DFT results

hexagonal Ti3C2As (space group P63/mmc) by r²SCAN => density ρ 5.51 g/cm3, energy above the lowest-energy combination of other phases -5 meV per atom, energy of cohesion 6.37 eV per atom, DOS at EF 0.57 per eV per atom
trigonal Sn2RbCsP2 (space group P3m1), (11-20) surface by r²SCAN => valence band maximum below the vacuum level 3.1 eV
tetragonal Ca2RbCs2F7 (space group I4/mmm) by r²SCAN+rVV10 => density ρ 4.03 g/cm3, energy of cohesion 4.72 eV per atom
PdPtInPb (space group Cmcm) by r²SCAN => volume per atom 20 Å³ per atom
Li4CaW3O12 (space group P2/c) by r²SCAN => volume per atom 11 Å³ per atom
trigonal Be4TeSe3 (space group P3m1), interstitial H by the study of a defect (r²SCAN+rVV10, against HSE06's band edges) => formation energy of the defect with the Fermi level at mid-gap, under growth conditions that favour it 1.07 eV
Y5Ni10Al2 (space group Imm2), (150) surface, no spin by r²SCAN => surface energy γ 1.5 J/m2
orthorhombic CoFe3Sc2 (space group Cmcm) by r²SCAN => bulk modulus B 126 GPa
trigonal SnCsIO6 (space group P312) by r²SCANh => volume per atom 18 Å³ per atom
trigonal Ta24BeBa5O66 (space group P3) by r²SCAN => volume per atom 13 Å³ per atom
hexagonal WNbZrHf2C5 (space group P63mc) by r²SCAN => density ρ 11.06 g/cm3, energy above the lowest-energy combination of other phases 28 meV per atom, energy of cohesion 7.87 eV per atom, DOS at EF 0.23 per eV per atom
orthorhombic CaThP2O8 (space group Pmmn) by r²SCAN+U, scaled to measurement => Mn²⁺ emission energy (r2SCAN+U) 2.74 eV